When trigonal TiMo<sub>3</sub>Se<sub>2</sub>Te<sub>6</sub> (No. 156) is calculated with rVV10, the cell volume per atom is 26 Å3/atom.
We ran HSE06+D3(BJ) on monoclinic Sb<sub>4</sub>Se<sub>4</sub>TeS (No. 10) and found that its cell volume per atom is 26 Å3/atom.